Calculated properties

- tetragonal Cs₂ScCl₅ (space group P4/mmm, no. 123): MS0 (remark: doubtful) direction-averaged hole mass mh (harmonic mean) 2.072 m_e
- Ba3Ga3Si2SbO14 (space group P321): WC theoretical bandgap 3.53 eV